Calculated properties

| Formula | Space group | Theory | Remark | Incompressibility [GPa] |
|---|---|---|---|---|
| RhTa | #123 | PET-OMAD-S (machine-learned potential) | - | 235 |
| CaGe$_3$S$_4$ | #6 | r2SCAN+rVV10 | doubtful: this method may have relaxed the cell to another structure than the given one | 45 |
| PtCa$_2$Se | #166 | PBEsol | - | 55 |
| Mg$_3$BeS$_4$ | #215 | BEEF-vdW | - | 62 |
| W$_3$Mo$_3$Nb$_4$Ta$_2$ | #139 | PET-OMAD-S (machine-learned potential) | - | 214 |
| Cs3RbSe2 | P-4m2 | PBEsol | - | 14 |
| TiRuCuSn | I-4m2 | PBEsol | - | 177 |
| Sc$_5$GdTeO$_{12}$ | #1 | PBEsol | - | 164 |